Calculated properties

ωB97M-V//r2SCAN+rVV10 with a CCSD(T) cluster correction run on hydrogen-covered germanium (110) surface, reaction GeH3SiH3(g) + H* → GeH3* + SiH4(g) (exchange with a surface group; the molecule's Ge atom gives one of its own H atoms to the leaving group, and takes the surface's) at a surface Ge atom, 1.36 nm² simulation cell (remark: not checked against measurements) finished: forward reaction barrier from the adsorbed state = 1.59 eV, transition state energy with respect to the isolated reactants = 1.28 eV, reverse activation barrier measured from the adsorbed final state = 1.89 eV, overall energy barrier including desorption (largest rise from any state to a later one) = 1.59 eV
RPBE//r2SCAN+rVV10 run on hydroxylated hexagonal La2O3(0001), with 10.0 OH per nm², reaction OH* + H2O2 → OOH* + H2O (surface group's replacement), 1.20 nm² cell (remark: not checked against measurements; a higher saddle may lie on the way; the barrier may be largely the molecule's release from another site; the product isn't quite the equation's) finished: forward reaction barrier from the adsorbed state = 0.38 eV, transition state energy with respect to the isolated reactants = -0.16 eV, reverse activation barrier measured from the adsorbed final state = 0.00 eV, overall energy barrier including desorption (largest rise from any state to a later one) = 0.38 eV
r2SCAN+rVV10 run on (01-12) InF3, ligand transfer F* + AlCl(CH3)2 → Cl* + AlF(CH3)2, which hands Cl to a top In atom (originally bonded to 6 F; already with 2 Cl in place of as many F), in-plane supercell area: 1.17 nm2 (remark: this method missed its lab check on barriers; no saddle was found; the ligand ends on another atom) finished: intrinsic barrier from the adsorbed state = 2.15 eV
RPBE//r2SCAN+rVV10 run on otherwise unpassivated InAs(110) surface, reaction Cl* + H* → HCl(g) (recombinative desorption) at two bonded surface atoms (In-Cl and As-H), 1.57 nm² simulation cell (remark: r2SCAN+rVV10 missed its lab check on barriers) finished: Ea = 1.14 eV, reverse activation barrier measured from the adsorbed final state = 0.41 eV
r2SCAN+rVV10 run on dimerized Si0.5Ge0.5(100)-(2×1) with all dimer atoms singly capped by chlorine, etch step (*Si)GeCl3 + *Si-Cl → *Si-*Si + GeCl4(g), where the two that stay were already bonded before the step (GeCl4 leaving, with a neighbour's Cl; once the site has reacted with 2 HCl), Ge site, reactant r(Ge-Cl) = 2.15, 2.16, 2.16 Å and r(Ge-Si) = 2.45 Å, rupture of the 2.45 Å bond, A_cell = 1.22 nm² (remark: this method missed its lab check on barriers; a higher saddle may lie on the way; includes the strain of a crowded layer; one random arrangement of the alloy; the saddle covers only part of the step) finished: Ea = 1.55 eV, overall energy barrier (largest increase from any state to a subsequent one, including desorption) = 1.69 eV
r2SCAN+rVV10 run on (101) surface of α-cristobalite SiO2 with 4.9 Q³ silanols per nm², reaction O-AlMeCl* + H2O2 → O-AlCl(OMe)* + H2O (oxidant's insertion; following O-H* + AlMe2Cl → O-AlMeCl* + CH4; the grafted Al is bonded to one O and one OH of the surface), computational cell spanning 1.63 nm^2 (remark: not checked against measurements; a higher saddle may lie on the way) finished: barrier height ΔE‡ referenced to the adsorbed reactant state = 1.15 eV, ETS relative to the separated reactants = 0.23 eV, E(TS) − E(adsorbed products) = 4.65 eV
RPBE//r2SCAN+rVV10 run on clean AlAs(001)-c(4×4)β, reaction PH3(g) → PH2* + H* (dissociative adsorption) at the two atoms of one dimer (bare As and bare As), site on the central dimer of its block, 1.28 nm² cell (remark: r2SCAN+rVV10 missed its lab check on barriers) finished: barrier height ΔE‡ referenced to the adsorbed reactant state = 1.92 eV, ETS relative to the separated reactants = 2.06 eV, overall barrier height, max(Ej − Ei) over all states i and later states j = 2.06 eV
ωB97M-V//r2SCAN+rVV10 run on bare GaP(110), etch step *Ga + *PH2 + HBr(g) → *Ga-Br + PH3(g) (HBr turning PH2 into PH3; once the site has reacted with 2 HBr), 1.25 nm² cell (remark: not checked against measurements; a higher saddle may lie on the way; the saddle covers only a later part of the step) finished: intrinsic barrier from the adsorbed state = 0.87 eV, TS energy relative to separated reactants = 0.44 eV
rev-vdW-DF2//r2SCAN+rVV10 run on bare a-Al2O3, etch step (*Cl)(*O)(*OH)2AlCl2 → the surface without it + AlCl3(g) (AlCl3 leaving; once the site has reacted with 3 HCl), at the Al that starts bonded to O at 1.87, O at 1.94, O at 1.99, Cl at 2.25, Cl at 2.35 and Cl at 2.43 Å, whose 1.94 Å bond breaks, whose 1.87 Å bond breaks, whose 1.99 Å bond breaks, 1.11 nm² cell (remark: not checked against measurements; a higher saddle may lie on the way; it's only for a move to another site; one patch of a glass that a learned potential made; the saddle covers only part of the step; the saddle may be that of another motion) finished: barrier from an intermediate, ΔEa = 1.19 eV, backward barrier from a reaction intermediate = 0.73 eV, overall energy barrier (largest increase from any state to a subsequent one, including desorption) = 3.03 eV
rev-vdW-DF2//r2SCAN+rVV10 run on Si(111), with one H on each top Si atom, etch step (*Si)3SiI + HI(g) → (*Si)2SiI2 + *SiH (HI breaking the Si-Si back bond), 1.15 nm² cell (remark: r2SCAN+rVV10 missed its lab check on barriers) finished: ΔE‡ relative to the adsorbed reactants = 1.97 eV, barrier height relative to the separated reactants = 1.74 eV, energy barrier for the reverse reaction = 1.11 eV, overall barrier height (largest energy of any state relative to any preceding state) = 1.97 eV
RPBE//r2SCAN+rVV10 run on (010) YF3, ligand transfer F* + AlCl(CH3)2 → Cl* + AlF(CH3)2, which hands Cl to a top Y atom (originally bonded to 8 F), in-plane supercell area: 1.66 nm2 (remark: r2SCAN+rVV10 missed its lab check on barriers; a higher saddle may lie on the way; a lower path may exist) finished: intrinsic barrier from the adsorbed state = 0.48 eV, TS energy relative to separated reactants = 0.18 eV, reverse reaction barrier with the products still adsorbed = 0.69 eV, overall barrier including desorption (largest rise from any state to a later one) = 0.61 eV
RPBE//r2SCAN+rVV10 run on (01-12) surface of α-AlF3 at its pentacoordinate site, ligand transfer F* + NbCl5 → Cl* + NbFCl4, which hands Cl to a top Al atom (originally bonded to 5 F), in-plane supercell area: 1.92 nm2 (remark: r2SCAN+rVV10 missed its lab check on barriers; no saddle was found; the ligand ends on another atom) finished: intrinsic barrier from the adsorbed state = 0.39 eV
rev-vdW-DF2//r2SCAN+rVV10 run on a-InGaZnO4 slab with a surface OH concentration of 6.9 per nm², reaction O-H* + SnBr4 → O-SnBr3* + HBr (first ligand exchange), computational cell spanning 1.16 nm^2 (remark: r2SCAN+rVV10 missed its lab check on barriers; a higher saddle may lie on the way; a lower path may exist; no saddle was found; one patch of a glass that a learned potential made; other bonds change too) finished: barrier height ΔE‡ referenced to the adsorbed reactant state = 1.17 eV, overall energy barrier including desorption (largest rise from any state to a subsequent one) = 1.17 eV
rev-vdW-DF2//r2SCAN+rVV10 run on a-Si3N4 surface model with 4.3 NH2 sites and 4.3 NH sites per nm², etch step (*N)2Si(OH)2 + H2O(g) + H2O(g) → (*N)Si(OH)3 + *NH + H2O(g) (H2O breaking the Si-N back bond, with a second H2O as the proton's relay; once the site has reacted with 1 H2O), Si site with initial bond lengths Si-O 1.65, 1.66 Å and Si-N 1.74, 1.74 Å, breaking the 1.74 Å bond, 1.16 nm² cell (remark: r2SCAN+rVV10 missed its lab check on barriers; its edge-sharing tetrahedra may be unusually reactive; one patch of a glass that a learned potential made; one site of one small amorphous model; the surface is metastable, as it has a lower form) finished: ΔE‡ relative to the adsorbed reactants = 1.35 eV, barrier height relative to the separated reactants = 0.24 eV, E(TS) − E(adsorbed products) = 0.79 eV
rev-vdW-DF2 on r2SCAN+rVV10 geometries run on amorphous GeO2, reaction Ge-O + CH3OH → Ge-OCH3 + H-O of one molecule with one Ge-O bond, mean over 3 typical bonds (remark: barely checked against measurements; a learned potential made the glass; probably about 0.2 eV too low, to judge by coupled cluster on molecules; at some sites the attacked bond doesn't fully break; at some sites a higher saddle may lie on the way; at some sites it includes the molecule's move from another atom, where it may react more easily) finished: barrier to reaction from the molecule's energetically most favourable state beside the bond = 1.21 eV
rev-vdW-DF2 on r2SCAN+rVV10 geometries run on amorphous HfSiO4, reaction Si-O + HBr → Si-Br + H-O of one molecule with one Si-O bond, at one 1.61 Å bond picked for a low transition state, with the attacked Si bonded to 4 O, and the leaving O to 1 Si and 1 Hf at an angle of 109° to the bond (remark: barely checked against measurements; a learned potential made the glass; other bonds change too; probably about 0.2 eV too low, to judge by coupled cluster on molecules; the search is unsure in glasses with a metal; the molecule is no longer intact at the start; the attacked bond doesn't fully break; a higher saddle may lie on the way) finished: barrier to reaction from the molecule's energetically most favourable state beside the bond = 0.45 eV